Simulation summary

HSE06 ΔSCF on r2SCAN+rVV10 geometries run on bare Ge(100) in the p(2×2) buckled-dimer reconstruction, surface Ge atom (bonded to H and 3 Ge; 0.4 Å below the adsorbate-free surface's top heavy atom) beside the adsorbed product of the step H2S → SH* + H* (H2S dissociates at a bond to H), θ = 0.78 nm⁻² (remark: its lab check passed, but had no case like this; a 3p hole stands in for the 3d one; the product may have lower forms) finished: core-level Ge 3d5/2 binding energy (from the vacuum level of the adsorbate-free surface, calibrated to one measured line) = 34.00 eV, core-level Ge 3d5/2 binding-energy shift (relative to the substrate's own line) = 0.18 eV